formula & system & method & remark & result \\
\hline
hexagonal boron nitride & Mg–N defect pair (Mg$_\text{B}$–N$_\text{B}$), q=0, S=1/2, approx. C1, expt. lattice & PBEsol on HSE06 geometries & - & total net spin on boron atoms 0.16 electrons; total net spin on magnesium atoms 0.01 electrons; total net spin on nitrogen atoms 0.83 electrons \\
decomposition of adsorbed Al(CH$_{3}$)$_{3}$ to adsorbed Al(CH$_{3}$)$_{2}$ and CH$_{3}$ over Al/Rh-terminated RhAl(110) with 15.8 preadsorbed rhodium atoms per square nanometer & A = 1.01 nm² & optB88-vdW//rev-vdW-DF2 & the same calculation in rev-vdW-DF2 missed its lab check on clean surfaces' barriers; only an estimate, as no saddle converged; the clean surface's value is doubtful; further bonds break past the saddle & difference in gas-referenced transition-state energy between the covered and clean surfaces (covered − clean) -1.02 eV \\